DFT results

[GGA-PBE] Co3Fe2NiP4 (space group Pmm2): mean Fe–neighbor distance (4 nearest neighbors) = 2.183 Å